DFT results

Calculations on NH2 on bare TiN(111) (Ti termination) (coverage 1.08 per nm², intact) with RPBE (remark: the slab's magnetism is unchecked) yield a shortest interfacial N-Ti bond, adsorbate N to substrate Ti of 2.18 Å.